Computed values

1. bare monoclinic HfO2(-111), surface O atom (bonded to 2 Hf, and to Ti of the adsorbate; 0.1 Å above the adsorbate-free surface's top heavy atom) beside the adsorbed product of the step Ti(OiPr)4 → Ti(OiPr)3* + OiPr*, coverage 0.76 per nm²: r²SCAN ΔSCF on r²SCAN+rVV10 geometries (remark: its lab check passed, but had no case like this; the product may have lower forms) binding energy Eb of the oxygen 1s level with respect to the vacuum level of the surface without adsorbates (calibrated to one measured line) 535.24 eV, O 1s binding energy shift relative to the substrate peak -0.24 eV, initial-state term of ΔEB(O 1s) relative to the substrate line -0.12 eV, O 1s core-level shift from the substrate line (final-state part only) -0.12 eV